Calculated properties

Q: What does r2SCAN+rVV10 give for Pt incorporated on the Cu sublattice (PtCu) in TiNiCuZn (F$\bar{4}$3m, No. 216) (1 in every 8 substituted)?
A: The density of states within about 0.4 eV of the Fermi level is 0.619 states/eV per atom.